1. Sn<sub>2</sub>Cd<sub>4</sub>Se<sub>3</sub>Te<sub>3</sub> (Cm): PBEsol ΔH<sub>f</sub> -0.37 eV atom⁻¹
2. PSbO4 (Cmmm): r2SCAN ΔH<sub>f</sub> -1.34 eV atom⁻¹